Computed values

We ran DFT (r2SCAN) on K substituting for Sr in BaSrMgTaO6 (space group F-43m) (1 in 4) and found that its lattice constant a is 8.118 Å, its mean distance from the doped site to its 12 nearest neighbours is 2.946 Å and its change in volume per atom is 0.470 %.

We ran r2SCAN+SOC on a neutral Cu vacancy (4-fold site) in Sr2AgCu3P4 (space group P-4m2) (30-atom cell) and found that its density of states within about 0.4 eV of the Fermi level is 0.378 states/eV per atom.

We ran DFT (r2SCAN) on B-site Te in AlB2-type VB$_2$ (6.25% Te) and found that its lattice constant a is 3.083 Å, its lattice constant c is 3.193 Å, its mean distance from the doped site to its 3 nearest neighbours is 2.119 Å and its change in volume per atom is 12.96 %.

We ran AM05 on Cu-site Au in Ag$_3$Cu (space group P4/nmm) (25% Au) and found that its density of states within about 0.4 eV of the Fermi level is 0.281 states/eV per atom.

When Pt substituting for Cu in SrCu2Si2 (space group I4/mmm) (1 in 10) is calculated with r2SCAN+D3(BJ)-ATM+SOC, the density of states within about 0.4 eV of the Fermi level is 0.334 states/eV per atom.

When a neutral Ag-on-Al antisite (6-fold site) in Ca3Ag4Al7 (space group P-1) (28-atom cell, from the pure elements) is calculated with DFT (r2SCAN), the formation energy is 0.03 eV.

We ran HISS on a nanosheet of GaAlSeS (space group P-3m1) (1 layer) and found that its theoretical smallest direct gap is 4.009 eV.

When Mg$_2$Ni$_3$O$_8$ (space group C2/m) is calculated with r2SCAN+rVV10, the theoretical widest gap near the Fermi level is 1.160 eV and the theoretical gap between filled and empty levels is 1.160 eV.

When Nb-site Zn in NbS (space group P3m1) (1 in 18) is calculated with hybrid DFT (HSE06) (remark: doubtful: it includes the strain energy of another functional's geometry), the substitution energy is 1.71 eV.

We ran DFT-PBEsol on BaYPt$_2$ (space group P4/mmm) and found that its bulk modulus is 77 GPa.

We ran DFT (LDA) on Ru-site Bi in Sr$_2$CaRuO$_6$ (space group P2$_1$/c) (1 in 4) (remark: doubtful: it includes the strain energy of another functional's geometry) and found that its substitution energy is 1.74 eV.

We ran DFT-PBEsol on Cd substituting for Cu in GdCuO3 (space group R-3c) (1 in 8) and found that its density of states within about 0.4 eV of the Fermi level is 0.278 states/eV per atom, its spin polarisation near the Fermi level is -0.52 %, its net spin moment of the cell is 55.65 μB and its largest spin moment on one atom is 6.861 μB.

We ran r2SCAN+SOC on the (001) surface of TaRh2 (space group Pnma) (12.3 Å film) and found that its work function is 4.24 eV.

We ran DFT-PBEsol on NbV$_2$C$_2$(11-20) (space group R-3m) (9.0 Å film) and found that its mean distance to the nearest neighbour is 1.996 Å, its distance between the film's outermost nuclei is 7.511 Å and its shortest distance between two atoms is 1.895 Å.

When a neutral missing Rh atom (site 1 of 3) in La$_2$Rh$_4$CuSn$_3$ (space group P-4m2) (30-atom cell) is calculated with r2SCAN+SOC, the density of states within about 0.4 eV of the Fermi level is 0.592 states/eV per atom.

We ran N12 on SrNi$_2$Ga$_2$ (space group I4/mmm) (remark: doubtful: it includes the strain energy of another functional's geometry) and found that its formation energy is -0.38 eV per atom.

We ran OFR2 on RbZnAuTe$_2$ (space group Cmme) and found that its hole mass (harmonic mean over directions) is 0.603 m_e.

We ran AM05 on ZrNi4P2 (space group P42/mnm) and found that its density of states within about 0.4 eV of the Fermi level is 0.709 states/eV per atom.

When CrFeSb$_4$(110) (space group P2/m) (8.3 Å film) is calculated with DFT-PBEsol, the magnetic moment is 0.56 μB per atom.

We ran hybrid DFT (HSE06) on the neutral As self-interstitial in Rb$_2$As$_3$ (space group Fmmm) (30-atom cell, As-rich) (remark: doubtful: it includes the strain energy of another functional's geometry) and found that its formation energy is 1.36 eV.

When a sheet of W4MoS6Te4 (space group Cm) (2 layers) is calculated with DFT (LDA) (remark: doubtful), the ionization energy is 4.50 eV.

When PtPdTe$_2$Se$_2$(010) (space group Pc) (19.6 Å film) is calculated with DFT (r2SCAN), the surface energy is 0.28 J/m².

We ran vdW-DF-C09 on MgScNb2N4 (space group P2/m) and found that its density of states within about 0.4 eV of the Fermi level is 0.353 states/eV per atom.

When the neutral Si self-interstitial in TaSi$_2$C$_3$ (space group Cm) (36-atom cell, from the pure elements) is calculated with r2SCAN+SOC (remark: doubtful: it includes the strain energy of another functional's geometry), the formation energy is 2.57 eV.